* amorphous In-Ga oxide (In:Ga = 1:1), O atom (neighbours Ga at 1.83 Å (which has 4 O), Ga at 1.94 Å (4 O), In at 2.08 Å (5 O); 2.47 Å from the defect) at interstitial H (charge -1; as H on metal; nearest metals Ga at 1.6 Å, In at 2.0 Å, Ga at 2.7 Å, In at 2.7 Å and Ga at 3.3 Å): LAK on r2SCAN geometries (remark: such values missed their lab check; a learned potential made the glass; usually not the lowest form at this charge) ¹⁷O quadrupolar coupling constant C_Q 5.10 MHz, ηQ 0.17
* amorphous In-Ga oxide (In:Ga = 1:5), O atom (bonded to 3 Ga at 1.85 to 1.92 Å), defect-free, quenched sample 7: LAK on r2SCAN geometries (remark: such values missed their lab check; a learned potential made the glass) ¹⁷O quadrupolar coupling constant C_Q 6.46 MHz